Simulation summary

Within transition-state theory on optB88-vdW//r2SCAN+rVV10 (no better than guessing on published processes), the initial uptake of MoF6 with no inhibitor on bare C54-TiSi2(001) versus amorphous Si3N4 with 4.3 NH2 and 4.3 NH per nm² (precursor at 10 Pa) (remark: r2SCAN+rVV10 missed its lab check on sticking probabilities; first steps on ideal surfaces, not a film's selectivity; one patch of a glass that a learned potential made; the limits are for a further step that takes 1 s or no time; the slab has a lower form; this approach missed its lab check on selectivity; uptake on TiSi2(001) may be too high) is found to have a lower limit of log10 of the uptake rate on TiSi2(001) over that on Si3N4 at 550 °C of 1.4 and an upper-bound log10 uptake-rate ratio TiSi2(001)/Si3N4 at 550 °C of 2.4.